Simulation summary

HISS+SOC predicts that TaNbFe (Fmmm) (remark: doubtful: the average over energy may be far from the value at the Fermi level itself, and can even change the other way) has a DOS within ~0.4 eV of E_F of 0.669 states/eV per atom.